We ran PET-OMat-S (machine-learned potential) on stishovite (silica) and found that its relative energy E_rel (reference: P3221 structure) is 185.9 meV per atom.